DFT results

DFT-r2SCAN gives Pr2MoB2O9 (P-1) a compression modulus of 88 GPa.
DFT-r2SCAN predicts that RhMoV2 (Cmcm, No. 63) has a 3d-projected electron count per V site in the occupied bands of 3.8, an occupied V 3d band center relative to the Fermi level of -2.25 eV, a 4d-projected electron count per Mo site in the occupied bands of 5.4, an occupied Mo 4d band center relative to the Fermi level of -2.56 eV, a 4d-projected electron count per Rh site in the occupied bands of 8.2 and an occupied Rh 4d band center relative to the Fermi level of -3.64 eV.
DFT-r2SCAN predicts that Ti2AuC (R-3m) has an ε2^inter(0.5 eV) of 56, an ε2^inter(0.75 eV) of 77, an ε2^inter(1 eV) of 44, an ε2^inter(1.25 eV) of 29, an ε2^inter(1.5 eV) of 20 and an ε2^inter(2 eV) of 9.3.
DFT-r2SCAN predicts that BaZnAm2S5 (I4/mcm) has a mean atoms-in-molecules (AIM) basin volume for Ba of 25.7 Å³, a mean atoms-in-molecules (AIM) basin volume for Zn of 12.3 Å³, a mean atoms-in-molecules (AIM) basin volume for Am of 19.5 Å³ and a mean atoms-in-molecules (AIM) basin volume for S of 26.0 Å³.
DFT-r2SCAN gives SnNiGd (Pnma, No. 62) an average Bader charge of Gd of 1.48 e, an average Bader charge of Ni of -0.81 e and an average Bader charge of Sn of -0.67 e.
r2SCAN+U gives SrLaFeTiO6 (F-43m) an average spin moment ms per Fe site including the moments it induces of 5 μ_B.
DFT-r2SCAN predicts that InRh2Ca (Fm-3m, No. 225) has a minimum Ca–Rh interatomic distance of 2.84 Å and a minimum Rh–In interatomic distance of 2.84 Å.
DFT-r2SCAN predicts that ZnCoTi6 (I4/mmm, No. 139) has a Ti 3d partial density of states at the Fermi level per eV per Ti atom of 0.80, a Co 3d partial density of states at the Fermi level per eV per Co atom of 0.21 and a Zn 3d partial density of states at the Fermi level per eV per Zn atom of 0.011.
r2SCAN+rVV10 predicts that Mg2La6ON (Fm-3m, No. 225) has a 5d-projected electron count per La site in the occupied bands of 2.2, an occupied La 5d band center relative to the Fermi level of -1.19 eV, a 4f-projected electron count per La site in the occupied bands of 0.1, an occupied La 4f band center relative to the Fermi level of -1.85 eV, a 2p-projected electron count per O site in the occupied bands of 4.7 and an occupied O 2p band center relative to the Fermi level of -4.99 eV.
r2SCAN shifted to the HSE06 gap with spin–orbit coupling gives InNaPo2 (I4/mcm, No. 140) a n(E ⊥ c) at 589 nm of 3.05 and a nc(589 nm) of 3.72.
DFT-r2SCAN gives RhEuTeO6 (P-31c, No. 163) a mean atoms-in-molecules (AIM) basin volume for Eu of 16.3 Å³, a mean atoms-in-molecules (AIM) basin volume for Rh of 11.7 Å³, a mean atoms-in-molecules (AIM) basin volume for Te of 8.7 Å³ and a mean atoms-in-molecules (AIM) basin volume for O of 13.6 Å³.
DFT-r2SCAN predicts that IrAsS (Pca21, No. 29) has a mean atoms-in-molecules (AIM) basin volume for Ir of 17.1 Å³, a mean atoms-in-molecules (AIM) basin volume for As of 15.5 Å³ and a mean atoms-in-molecules (AIM) basin volume for S of 16.5 Å³.
DFT-r2SCAN predicts that Pt9Zr2Hf (P4/mmm, No. 123) has a minimum Hf–Pt interatomic distance of 2.83 Å, a closest Pt–Pt contact distance of 2.83 Å and a minimum Zr–Pt interatomic distance of 2.84 Å.
DFT-r2SCAN predicts that ZnZr4C2S (P-6m2, No. 187) has an ωp of 3.29 eV, a root mean square (RMS) electron velocity on the Fermi surface of 3.57 ×10⁵ m/s, a ρ0λ product of 18.5 ×10⁻¹⁶ Ω m², a ħω_p,min of 1.75 eV, an ωp,max of 3.84 eV and a resistivity–mean free path product along the best axis of 14.3 ×10⁻¹⁶ Ω m².
DFT-r2SCAN predicts that PbGeP2O8 (C2/m, No. 12) has an average volume per atom of 12.4 Å³ per atom.
DFT-r2SCAN gives Al3PdNi2Y3 (P-62m, No. 189) an ωp of 4.11 eV, a root mean square (RMS) electron velocity on the Fermi surface of 4.04 ×10⁵ m/s, a ρ0λ product of 12.8 ×10⁻¹⁶ Ω m², a ħω_p,min of 3.36 eV, an ωp,max of 5.30 eV and a resistivity–mean free path product along the best axis of 8.13 ×10⁻¹⁶ Ω m².
r2SCAN+rVV10 shifted to the HSE06 gap predicts that NH4TlCl4 (I41/a, No. 88) has a refractive index extrapolated to infinite wavelength of 1.78, an electronic part of the relative permittivity (εel) of 3.16, a n(589 nm) of 1.83, a long-wavelength birefringence of 0.018, an optical birefringence at 589 nm of 0.020 and an Abbe number of 20.
DFT-r2SCAN gives MoVB3 (Cmcm, No. 63) an elastic stiffness constant C44 of 252 GPa, an elastic stiffness constant C55 of 237 GPa and an elastic stiffness constant C66 of 227 GPa.
r2SCAN shifted to the HSE06 gap predicts that Cs2KRhC6N6 (P21/c, No. 14) has a refractive index extrapolated to infinite wavelength of 1.60, an electronic part of the relative permittivity (εel) of 2.57, a n(589 nm) of 1.62, a long-wavelength birefringence of 0.008, an optical birefringence at 589 nm of 0.008 and an Abbe number of 47.
DFT-r2SCAN predicts that Sn3La5Ca (P63/mcm, No. 193) has a ρλ figure of merit along the worst transport axis of 62.7 ×10⁻¹⁶ Ω m² and a spin polarization of the current of -10 %.
DFT-r2SCAN predicts that PdCoSb4 (P2/m, No. 10) has a ρλ figure of merit along the worst transport axis of 50.9 ×10⁻¹⁶ Ω m².
r2SCAN+rVV10 gives Sr3Ba3As4P2 (P-62m, No. 189) a 5p-projected electron count per Ba site in the occupied bands of 6.0, a band center ε_5p − E_VBM of occupied Ba states of -13.00 eV, a 4s-projected electron count per As site in the occupied bands of 1.8, a band center ε_4s − E_VBM of occupied As states of -9.62 eV, a 4p-projected electron count per As site in the occupied bands of 4.4 and a band center ε_4p − E_VBM of occupied As states of -1.62 eV.
DFT-r2SCAN gives Ba3Al2Ge4 (C2/m) an optical absorption per unit volume of a small spherical particle in water between 400 and 700 nm of 9.6 μm²/μm³ and an optical absorption per unit volume of a small spherical particle in water between 700 and 1350 nm of 2.8 μm²/μm³.
r2SCAN+rVV10 shifted to the HSE06 gap gives PaAgFrSe3 (Cmcm, No. 63) a refractive index extrapolated to infinite wavelength of 2.27, an electronic part of the relative permittivity (εel) of 5.15, a n(589 nm) of 2.37, a long-wavelength birefringence of 0.163, an optical birefringence at 589 nm of 0.206 and an optical absorption edge at 1 μm⁻¹ (direct transitions only) of 2.72 eV.